First-principles data

Pca2_1 HfO<sub>2</sub>:(Y,Ge) with 12.5% Y and 6.25% Ge on the cation sublattice and 3.12% charge-compensating V_O on the O sublattice, stress-free, one quasi-random Hf26Y4Ge2O62 cell by r2SCAN meta-GGA (remark: not checked against measurements) => isotropic aggregate bulk modulus, (K<sub>V</sub> + K<sub>R</sub>)/2 190 GPa, Hill average of the shear modulus, μ<sub>H</sub> 88 GPa
polar orthorhombic (Pca21) ZrO<sub>2</sub> with Al on 3.12% of the cation sites and H on 1.56% of the anion sites, stress-free, one quasi-random Zr31AlO63H cell by HSE06 hybrid DFT (remark: not checked against measurements) => isotropic aggregate bulk modulus, (K<sub>V</sub> + K<sub>R</sub>)/2 201 GPa, Hill average of the shear modulus, μ<sub>H</sub> 104 GPa
polar orthorhombic (Pca21) Hf0.5Zr0.5O2 with Gd on 12.5% of the cation sites and F on 6.25% of the anion sites, stress-free, one quasi-random Hf14Zr14Gd4O60F4 cell by r²SCAN+rVV10 (remark: not checked against measurements) => isotropic aggregate bulk modulus, (K<sub>V</sub> + K<sub>R</sub>)/2 210 GPa, Hill average of the shear modulus, μ<sub>H</sub> 102 GPa
polar orthorhombic (Pca21) ZrO2 with La on 3.12% of the cation sites and V on 3.12% of the cation sites, stress-free, one quasi-random Zr30LaVO64 cell by HSE06 hybrid DFT (remark: not checked against measurements) => isotropic aggregate bulk modulus, (K<sub>V</sub> + K<sub>R</sub>)/2 180 GPa, Hill average of the shear modulus, μ<sub>H</sub> 90 GPa
polar orthorhombic (Pca21) ZrO<sub>2</sub> with Tb on 18.8% of the cation sites and compensating vacancies on 4.69% of the O sites, stress-free, one quasi-random Zr26Tb6O61 cell by r²SCAN+rVV10 (remark: not checked against measurements; the polar phase is strongly distorted; a more distorted form of the stress-free polar phase is lower) => isotropic aggregate bulk modulus, (K<sub>V</sub> + K<sub>R</sub>)/2 195 GPa, Hill average of the shear modulus, μ<sub>H</sub> 80 GPa
polar orthorhombic (Pca21) HfO2 with Sc on 12.5% of the cation sites and Mo on 6.25% of the cation sites, stress-free, one quasi-random Hf26Sc4Mo2O64 cell by r2SCAN meta-GGA (remark: not checked against measurements) => isotropic aggregate bulk modulus, (K<sub>V</sub> + K<sub>R</sub>)/2 183 GPa, Hill average of the shear modulus, μ<sub>H</sub> 102 GPa
polar orthorhombic (Pca21) HfO<sub>2</sub> with Mg on 3.12% of the cation sites and Ta on 6.25% of the cation sites, stress-free, one quasi-random Hf29Ta2MgO64 cell by r2SCAN meta-GGA (remark: not checked against measurements) => isotropic aggregate bulk modulus, (K<sub>V</sub> + K<sub>R</sub>)/2 213 GPa, Hill average of the shear modulus, μ<sub>H</sub> 115 GPa
polar orthorhombic (Pca21) HfO2 with Mg on 3.12% of the cation sites and Nb on 6.25% of the cation sites, stress-free, one quasi-random Hf29Nb2MgO64 cell by HSE06 hybrid DFT (remark: not checked against measurements) => isotropic aggregate bulk modulus, (K<sub>V</sub> + K<sub>R</sub>)/2 207 GPa, Hill average of the shear modulus, μ<sub>H</sub> 114 GPa
polar orthorhombic (Pca21) Hf0.5Zr0.5O2 with Al on 6.25% of the cation sites and P on 6.25% of the cation sites, stress-free, one quasi-random Hf14Zr14Al2P2O64 cell by r²SCAN+rVV10 (remark: not checked against measurements; uncertain, as one strain is very soft) => isotropic aggregate bulk modulus, (K<sub>V</sub> + K<sub>R</sub>)/2 188 GPa, Hill average of the shear modulus, μ<sub>H</sub> 87 GPa
tetragonal-phase Hf<sub>0.5</sub>Zr<sub>0.5</sub>O<sub>2</sub> (P42/nmc) with substitutional carbon on 3.12% of the anion sublattice and 3.12% of oxygen sites left empty as compensating vacancies, stress-free, one quasi-random Hf16Zr16C2O60 cell by r²SCAN+rVV10 (remark: not checked against measurements) => isotropic aggregate bulk modulus, (K<sub>V</sub> + K<sub>R</sub>)/2 192 GPa, Hill average of the shear modulus, μ<sub>H</sub> 68 GPa
polar orthorhombic (Pca21) ZrO<sub>2</sub> with Y on 6.25% of the cation sites and W on 3.12% of the cation sites, stress-free, one quasi-random Zr29Y2WO64 cell by HSE06 hybrid DFT (remark: not checked against measurements) => isotropic aggregate bulk modulus, (K<sub>V</sub> + K<sub>R</sub>)/2 189 GPa, Hill average of the shear modulus, μ<sub>H</sub> 102 GPa
polar orthorhombic (Pca21) ZrO2 with La on 3.12% of the cation sites and H on 1.56% of the anion sites, stress-free, one quasi-random Zr31LaO63H cell by HSE06 hybrid DFT (remark: not checked against measurements) => isotropic aggregate bulk modulus, (K<sub>V</sub> + K<sub>R</sub>)/2 202 GPa, Hill average of the shear modulus, μ<sub>H</sub> 105 GPa
polar orthorhombic (Pca21) Hf<sub>0.5</sub>Zr<sub>0.5</sub>O<sub>2</sub> with La on 6.25% of the cation sites and W on 3.12% of the cation sites, stress-free, one quasi-random Zr15Hf14La2WO64 cell by r2SCAN meta-GGA (remark: not checked against measurements) => isotropic aggregate bulk modulus, (K<sub>V</sub> + K<sub>R</sub>)/2 175 GPa, Hill average of the shear modulus, μ<sub>H</sub> 96 GPa
N,H-codoped polar orthorhombic ZrO<sub>2</sub> (Pca2_1) with N on 1.56% and H on 1.56% of the anion sites, stress-free, Zr32O62NH cell by DFT-LDA (remark: not checked against measurements) => isotropic aggregate bulk modulus, (K<sub>V</sub> + K<sub>R</sub>)/2 226 GPa, Hill average of the shear modulus, μ<sub>H</sub> 109 GPa
t-phase ZrO<sub>2</sub> (P42/nmc) anion-doped with S on 1.56% of the anion sublattice, stress-free, Zr32O63S cell by r²SCAN+rVV10 (remark: not checked against measurements; the tetragonal cell is distorted, and is tetragonal only on average) => isotropic aggregate bulk modulus, (K<sub>V</sub> + K<sub>R</sub>)/2 170 GPa, Hill average of the shear modulus, μ<sub>H</sub> 59 GPa
polar orthorhombic (Pca21) Hf0.5Zr0.5O2 with La on 3.12% of the cation sites and H on 1.56% of the anion sites, stress-free, one quasi-random Zr16Hf15LaO63H cell by DFT-LDA (remark: not checked against measurements) => isotropic aggregate bulk modulus, (K<sub>V</sub> + K<sub>R</sub>)/2 225 GPa, Hill average of the shear modulus, μ<sub>H</sub> 110 GPa
polar orthorhombic (Pca21) ZrO2 with V on 6.25% of the cation sites and N on 3.12% of the anion sites, stress-free, one quasi-random Zr30V2O62N2 cell by HSE06 hybrid DFT (remark: not checked against measurements) => isotropic aggregate bulk modulus, (K<sub>V</sub> + K<sub>R</sub>)/2 184 GPa, Hill average of the shear modulus, μ<sub>H</sub> 95 GPa